Calculated properties

[r2SCAN meta-GGA] hcp ruthenium (11-20) surface with 7.5 fluorine atoms per square nanometer, deposited at random sites and annealed, average of 2 samples, 80 Å² surface supercell: d_Ru-F (mean, added atom–substrate bonds) = 2.08 Å